Calculated properties

pair of neutral Ni and In atoms in vacuum, in the lowest electronic state located | scalar-relativistic r2SCAN | ε_HOMO(R = 0.7 Å) -4.81 eV | ε_HOMO(R = 0.8 Å) -5.53 eV | ε_HOMO(R = 0.9 Å) -5.80 eV | ε_HOMO(R = 1 Å) -5.73 eV | ε_HOMO(R = 1.1 Å) -5.18 eV | ε_HOMO(R = 1.2 Å) -4.09 eV
an isolated pair of neutral Mg and As atoms, lowest electronic state found | scalar-relativistic r2SCAN | ε_HOMO(R = 1.1 Å) -6.01 eV | ε_HOMO(R = 1.2 Å) -6.01 eV | ε_HOMO(R = 1.3 Å) -5.83 eV | ε_HOMO(R = 1.4 Å) -5.54 eV | ε_HOMO(R = 1.5 Å) -5.26 eV | ε_HOMO(R = 1.6 Å) -5.31 eV
an isolated pair of neutral Ti and Tl atoms, lowest electronic state found | scalar-relativistic r2SCAN | ε_HOMO(R = 2.2 Å) -3.71 eV | ε_HOMO(R = 2.4 Å) -3.66 eV
pair of neutral Kr and In atoms in vacuum, in the lowest electronic state located | scalar-relativistic r2SCAN | ε_HOMO(R = 2.2 Å) -2.66 eV | ε_HOMO(R = 2.4 Å) -2.72 eV | ε_HOMO(R = 2.6 Å) -2.78 eV | ε_HOMO(R = 2.8 Å) -2.84 eV | ε_HOMO(R = 3 Å) -2.90 eV | ε_HOMO(R = 3.25 Å) -2.95 eV
pair of neutral B and Kr atoms in vacuum, in the lowest electronic state located | scalar-relativistic r2SCAN | ε_HOMO(R = 2.6 Å) -4.19 eV | ε_HOMO(R = 2.8 Å) -4.32 eV | ε_HOMO(R = 3 Å) -4.41 eV
pair of neutral B and Y atoms in vacuum, in the lowest electronic state located | scalar-relativistic r2SCAN | ε_HOMO(R = 0.9 Å) -5.29 eV | ε_HOMO(R = 1 Å) -5.10 eV | ε_HOMO(R = 1.1 Å) -4.95 eV | ε_HOMO(R = 1.2 Å) -4.88 eV | ε_HOMO(R = 1.3 Å) -4.73 eV | ε_HOMO(R = 1.4 Å) -4.28 eV
pair of neutral Pb and Bi atoms in vacuum, in the lowest electronic state located | scalar-relativistic r2SCAN | ε_HOMO(R = 0.45 Å) -2.67 eV | ε_HOMO(R = 0.5 Å) -3.38 eV | ε_HOMO(R = 0.6 Å) -3.12 eV | ε_HOMO(R = 0.7 Å) -2.10 eV | ε_HOMO(R = 0.8 Å) -2.17 eV | ε_HOMO(R = 0.9 Å) -2.82 eV
pair of neutral Co and Tc atoms in vacuum, in the lowest electronic state located | scalar-relativistic r2SCAN | ε_HOMO(R = 2 Å) -4.47 eV
pair of neutral Si and I atoms in vacuum, in the lowest electronic state located | scalar-relativistic r2SCAN | ε_HOMO(R = 1.2 Å) -2.75 eV | ε_HOMO(R = 1.3 Å) -2.79 eV | ε_HOMO(R = 1.4 Å) -2.86 eV | ε_HOMO(R = 1.5 Å) -2.97 eV | ε_HOMO(R = 1.6 Å) -3.10 eV | ε_HOMO(R = 1.8 Å) -3.42 eV
an isolated pair of neutral Sn and Sb atoms, lowest electronic state found | scalar-relativistic r2SCAN | ε_HOMO(R = 0.8 Å) -2.94 eV | ε_HOMO(R = 0.9 Å) -2.03 eV | ε_HOMO(R = 1 Å) -2.27 eV | ε_HOMO(R = 1.1 Å) -2.77 eV | ε_HOMO(R = 1.2 Å) -3.30 eV | ε_HOMO(R = 1.3 Å) -3.77 eV
an isolated pair of neutral B and Ne atoms, lowest electronic state found | scalar-relativistic r2SCAN | ε_HOMO(R = 0.6 Å) -2.61 eV | ε_HOMO(R = 0.7 Å) -2.17 eV | ε_HOMO(R = 0.8 Å) -2.28 eV | ε_HOMO(R = 0.9 Å) -2.54 eV | ε_HOMO(R = 1 Å) -2.88 eV | ε_HOMO(R = 1.1 Å) -3.20 eV
an isolated pair of neutral He and S atoms, lowest electronic state found | scalar-relativistic r2SCAN | ε_HOMO(R = 1.2 Å) -6.89 eV | ε_HOMO(R = 1.3 Å) -6.80 eV | ε_HOMO(R = 1.4 Å) -6.75 eV | ε_HOMO(R = 1.5 Å) -6.72 eV | ε_HOMO(R = 1.6 Å) -6.72 eV | ε_HOMO(R = 1.8 Å) -6.23 eV
pair of neutral Sr and Lu atoms in vacuum, in the lowest electronic state located | scalar-relativistic r2SCAN | ε_HOMO(R = 0.35 Å) -2.67 eV | ε_HOMO(R = 0.4 Å) -3.29 eV | ε_HOMO(R = 0.45 Å) -4.05 eV | ε_HOMO(R = 0.5 Å) -4.00 eV | ε_HOMO(R = 0.6 Å) -4.10 eV | ε_HOMO(R = 0.7 Å) -4.17 eV
Zr + Zr system (two neutral atoms in free space), in the lowest electronic state located | scalar-relativistic r2SCAN | ε_HOMO(R = 1.4 Å) -3.81 eV | ε_HOMO(R = 1.5 Å) -3.46 eV | ε_HOMO(R = 1.6 Å) -3.04 eV | ε_HOMO(R = 1.8 Å) -2.68 eV | ε_HOMO(R = 2 Å) -3.43 eV | ε_HOMO(R = 2.2 Å) -3.27 eV
pair of neutral I and Ba atoms in vacuum, in the lowest electronic state located | scalar-relativistic r2SCAN | ε_HOMO(R = 2.4 Å) -2.87 eV | ε_HOMO(R = 2.6 Å) -2.99 eV
pair of neutral Cl and Mo atoms in vacuum, in the lowest electronic state located | scalar-relativistic r2SCAN | ε_HOMO(R = 0.6 Å) -4.67 eV | ε_HOMO(R = 0.7 Å) -3.93 eV | ε_HOMO(R = 0.8 Å) -4.56 eV | ε_HOMO(R = 0.9 Å) -4.60 eV | ε_HOMO(R = 1 Å) -3.68 eV | ε_HOMO(R = 1.1 Å) -3.74 eV
pair of neutral Ne and Au atoms in vacuum, in the lowest electronic state located | scalar-relativistic r2SCAN | ε_HOMO(R = 2 Å) -5.66 eV | ε_HOMO(R = 2.2 Å) -5.85 eV | ε_HOMO(R = 2.4 Å) -6.01 eV | ε_HOMO(R = 2.6 Å) -6.12 eV | ε_HOMO(R = 2.8 Å) -6.21 eV
pair of neutral F and Sn atoms in vacuum, in the lowest electronic state located | scalar-relativistic r2SCAN | ε_HOMO(R = 1.1 Å) -3.39 eV | ε_HOMO(R = 1.2 Å) -3.29 eV | ε_HOMO(R = 1.3 Å) -3.31 eV | ε_HOMO(R = 1.4 Å) -3.40 eV | ε_HOMO(R = 1.5 Å) -3.53 eV | ε_HOMO(R = 1.6 Å) -3.67 eV
an isolated pair of neutral Ni and Tc atoms, lowest electronic state found | scalar-relativistic r2SCAN | ε_HOMO(R = 1.3 Å) -4.15 eV | ε_HOMO(R = 1.4 Å) -4.04 eV | ε_HOMO(R = 1.5 Å) -3.72 eV | ε_HOMO(R = 1.6 Å) -4.16 eV | ε_HOMO(R = 1.8 Å) -4.33 eV | ε_HOMO(R = 2 Å) -4.24 eV
pair of neutral Se and Sr atoms in vacuum, in the lowest electronic state located | scalar-relativistic r2SCAN | ε_HOMO(R = 0.7 Å) -4.03 eV | ε_HOMO(R = 0.8 Å) -3.42 eV | ε_HOMO(R = 0.9 Å) -2.80 eV | ε_HOMO(R = 1 Å) -2.22 eV | ε_HOMO(R = 1.1 Å) -3.00 eV | ε_HOMO(R = 1.2 Å) -2.96 eV
an isolated pair of neutral Cd and Xe atoms, lowest electronic state found | scalar-relativistic r2SCAN | ε_HOMO(R = 2.4 Å) -4.41 eV | ε_HOMO(R = 2.6 Å) -4.69 eV | ε_HOMO(R = 2.8 Å) -4.95 eV | ε_HOMO(R = 3 Å) -5.18 eV | ε_HOMO(R = 3.25 Å) -5.40 eV | ε_HOMO(R = 3.5 Å) -5.57 eV
pair of neutral Mn and Cu atoms in vacuum, in the lowest electronic state located | scalar-relativistic r2SCAN | ε_HOMO(R = 0.25 Å) -6.53 eV | ε_HOMO(R = 0.3 Å) -4.20 eV | ε_HOMO(R = 0.35 Å) -4.01 eV | ε_HOMO(R = 0.4 Å) -6.35 eV | ε_HOMO(R = 0.45 Å) -5.29 eV | ε_HOMO(R = 0.5 Å) -4.57 eV
pair of neutral Zn and Ta atoms in vacuum, in the lowest electronic state located | scalar-relativistic r2SCAN | ε_HOMO(R = 1.4 Å) -4.55 eV | ε_HOMO(R = 1.5 Å) -4.27 eV | ε_HOMO(R = 1.6 Å) -3.99 eV | ε_HOMO(R = 1.8 Å) -3.62 eV | ε_HOMO(R = 2 Å) -3.45 eV | ε_HOMO(R = 2.2 Å) -3.78 eV
pair of neutral Ne and Xe atoms in vacuum, in the lowest electronic state located | scalar-relativistic r2SCAN | ε_HOMO(R = 0.2 Å) -2.79 eV | ε_HOMO(R = 0.25 Å) -3.31 eV | ε_HOMO(R = 0.3 Å) -4.21 eV | ε_HOMO(R = 0.35 Å) -1.40 eV | ε_HOMO(R = 0.4 Å) -1.76 eV | ε_HOMO(R = 0.45 Å) -1.97 eV